First-principles data

[ωB97X-D3(BJ)] gaseous CrBr⁻, septet, anion of: chromium monobromide (remark: a ground state's spin is unsure): Cr-Br distance = 2.559 Å